First-principles data

crystal  case  theory  substitutional energy [eV]
MgAgAs-type PtTiGe  Mg_Ge defect, 1-in-8 replacement  PET-OMat-S (machine-learned potential)  1.43